Computed values

Sc2Cu2In in P4/mbm, (100) surface, 14.3 Å film | WC (remark: doubtful: it includes the strain energy of another functional's geometry) | specific surface energy: 1.61 J/m2
BaLaRu2Ge2 in P4mm, neutral Ru-on-Ge antisite (site 1 of 2), 24-atom cell, from the pure elements | r2SCAN | energy of formation: 2.93 eV
Rh2TaMg(110) in P4/mmm, #123, film thickness 10.7 Å | HSEsol+SOC | computed band gap Eg: 0.00 eV
Sc2S2BrI in Pmm2, sheet, 2 layers | r²SCAN+rVV10 (remark: doubtful) | electron affinity: 4.29 eV
TaCs2Br6 in Fm-3m, #225, neutral O in an interstitial position (O(i)), 36-site supercell | r2SCAN | density of states N(E) averaged over approximately EF ± 0.4 eV: 0.603 states/eV per atom
HfBa6O8 in Fm-3m, #225, neutral O vacancy (V(O)) (5-fold site), 30-atom supercell, referenced to the pure elements | PBEsol | energy of formation: 5.83 eV
FeNi7 in P4/mmm, neutral Fe-on-Ni antisite (site 3 of 3), 32-atom cell, Ni-rich | r²SCAN+rVV10 (remark: doubtful: it includes the strain energy of another functional's geometry) | energy of formation: -0.15 eV
CoBa2N2(001) in I4/mmm, #139, film thickness 12.7 Å | LDA | density of states N(E) averaged over approximately EF ± 0.2 eV: 0.572 states/eV per atom | spin polarisation near the Fermi level: 82.11 % | highest spin moment of any atom: 0.701 μB | magnetocrystalline anisotropy per atom (positive favours an easy axis over an easy plane): -0.017 meV atom⁻¹ | magnetocrystalline anisotropy energy per unit film area (positive for an easy axis): -0.176 mJ/m² | orbital part of the moment on the most strongly magnetic element: -0.003 μB
Nb11Mo in C2/m, neutral Nb vacancy (site 2 of 5), 36-atom cell | r2SCAN | average nearest-neighbor outward relaxation at the defect site: -0.098 Å | maximum atomic displacement in the host lattice: 0.123 Å
Cu4Au5Ge(101) in P4/mmm, #123, film thickness 12.2 Å | SOGGA | work function φ: 4.65 eV
Rb2AgNiF6 in Fm-3m, (110) surface, 8.9 Å film | HSE06 | valence band maximum below the vacuum level: 6.55 eV
PtS in P4_2/m, #84, Co atom occupying a Pt lattice site (Co(Pt)) (site 3 of 3), 6.25% Co doping | BLYP | total spin magnetic moment of the cell: 1.001 μB | highest spin moment of any atom: 0.999 μB
In3Hf5 in Cmmm, #65, neutral Hf vacancy (V(Hf)) (site 3 of 3), 32-site supercell | r²SCAN+D3(BJ) | density of states N(E) averaged over approximately EF ± 0.4 eV: 0.782 states/eV per atom
Pb2Ga2Au5 in C2/m, #12 | PBEsol | density of states N(E) averaged over approximately EF ± 0.4 eV: 0.342 states/eV per atom | GH: 18.65 GPa | Young's modulus (Voigt–Reuss–Hill average): 52.18 GPa | frequency of the highest optical mode at Γ in the computed cell: 185.5 cm⁻¹ | Poisson's ratio (Voigt–Reuss–Hill average): 0.399 | polycrystalline longitudinal sound velocity: 2.846 km/s
MgSeO4 in I-4, #82, Nb atom occupying a Se lattice site (Nb(Se)), 1/8 substitution | r²SCAN+rVV10 | total spin magnetic moment of the cell: 1 μB | highest spin moment of any atom: 0.238 μB
Sb2S3 in P2_1/m, #11, sheet, thickness of 3 layers | r²SCAN+rVV10 | electron affinity: 4.00 eV